When an isolated pair of neutral Sr and Ta atoms (lowest electronic state found, spin-unrestricted) is calculated with scalar-relativistic MP2 (remark: unlike r2SCAN's), the net unpaired electron count at an internuclear distance of 1.2 Å is 1, the net unpaired electron count at an internuclear distance of 1.8 Å is 1 and the net unpaired electron count at an internuclear distance of 2 Å is 1.
When a two-atom system of uncharged Ga and Sr in free space (spin treatment: unrestricted, state: lowest found) is calculated with scalar-relativistic r2SCAN, the net unpaired electron count at an internuclear distance of 2 Å is 3, the net unpaired electron count at an internuclear distance of 2.2 Å is 3, the net unpaired electron count at an internuclear distance of 2.4 Å is 3 and the net unpaired electron count at an internuclear distance of 2.6 Å is 3.
When a single gas-phase pair of neutral Ni atoms (spin treatment: unrestricted, state: lowest found) is calculated with scalar-relativistic LDA (remark: unlike r2SCAN's), the net unpaired electron count at an internuclear distance of 1 Å is 2, the net unpaired electron count at an internuclear distance of 1.1 Å is 0.00, the net unpaired electron count at an internuclear distance of 1.2 Å is 0.00 and the net unpaired electron count at an internuclear distance of 1.3 Å is 0.00.
We ran scalar-relativistic CCSD(T) on a two-atom system of uncharged Ar and Rh in free space (spin treatment: unrestricted, state: lowest found) (remark: unlike r2SCAN's) and found that its net unpaired electron count at an internuclear distance of 0.35 Å is 1.
When a two-atom system of uncharged Mg and Mn in free space (spin treatment: unrestricted, state: lowest found) is calculated with scalar-relativistic r2SCAN, the net unpaired electron count at an internuclear distance of 1.2 Å is 3, the net unpaired electron count at an internuclear distance of 1.3 Å is 3, the net unpaired electron count at an internuclear distance of 1.8 Å is 5, the net unpaired electron count at an internuclear distance of 2.6 Å is 5, the net unpaired electron count at an internuclear distance of 2.8 Å is 5 and the net unpaired electron count at an internuclear distance of 3 Å is 5.
We ran scalar-relativistic r2SCAN on a two-atom system of uncharged Se and Pt in free space (spin treatment: unrestricted, state: lowest found) and found that its net unpaired electron count at an internuclear distance of 0.9 Å is 0.00, its net unpaired electron count at an internuclear distance of 1 Å is 2, its net unpaired electron count at an internuclear distance of 1.1 Å is 2, its net unpaired electron count at an internuclear distance of 1.2 Å is 2, its net unpaired electron count at an internuclear distance of 1.3 Å is 2 and its net unpaired electron count at an internuclear distance of 1.4 Å is 2.
We ran scalar-relativistic Hartree-Fock on an isolated pair of neutral Sc and Zr atoms (lowest electronic state found, spin-unrestricted) (remark: unlike r2SCAN's) and found that its net unpaired electron count at an internuclear distance of 0.25 Å is 3, its net unpaired electron count at an internuclear distance of 0.5 Å is 3, its net unpaired electron count at an internuclear distance of 1.2 Å is 5, its net unpaired electron count at an internuclear distance of 1.3 Å is 5, its net unpaired electron count at an internuclear distance of 1.4 Å is 5 and its net unpaired electron count at an internuclear distance of 1.5 Å is 5.
When a two-atom system of uncharged Ba and Hf in free space (spin treatment: unrestricted, state: lowest found) is calculated with scalar-relativistic CCSD(T) (remark: unlike r2SCAN's), the net unpaired electron count at an internuclear distance of 0.7 Å is 2, the net unpaired electron count at an internuclear distance of 2 Å is 0.00, the net unpaired electron count at an internuclear distance of 2.2 Å is 0.00, the net unpaired electron count at an internuclear distance of 2.4 Å is 0.00 and the net unpaired electron count at an internuclear distance of 2.6 Å is 0.00.
We ran scalar-relativistic r2SCAN on a two-atom system of uncharged Ba and Hg in free space (spin treatment: unrestricted, state: lowest found) and found that its net unpaired electron count at an internuclear distance of 0.9 Å is 2, its net unpaired electron count at an internuclear distance of 1 Å is 2, its net unpaired electron count at an internuclear distance of 1.1 Å is 2, its net unpaired electron count at an internuclear distance of 1.2 Å is 2, its net unpaired electron count at an internuclear distance of 1.3 Å is 2 and its net unpaired electron count at an internuclear distance of 1.4 Å is 2.
We ran scalar-relativistic Hartree-Fock on a two-atom system of uncharged Ne and Cs in free space (spin treatment: unrestricted, state: lowest found) (remark: unlike r2SCAN's) and found that its net unpaired electron count at an internuclear distance of 0.6 Å is 3.
When a two-atom system of uncharged Sr and Cs in free space (spin treatment: unrestricted, state: lowest found) is calculated with scalar-relativistic r2SCAN, the net unpaired electron count at an internuclear distance of 3.75 Å is 1, the net unpaired electron count at an internuclear distance of 4 Å is 1 and the net unpaired electron count at an internuclear distance of 4.4 Å is 1.
We ran scalar-relativistic PBE0 on a two-atom system of uncharged Ca and Sr in free space (spin treatment: unrestricted, state: lowest found) (remark: unlike r2SCAN's) and found that its net unpaired electron count at an internuclear distance of 0.9 Å is 2, its net unpaired electron count at an internuclear distance of 1.2 Å is 2 and its net unpaired electron count at an internuclear distance of 2.8 Å is 0.00.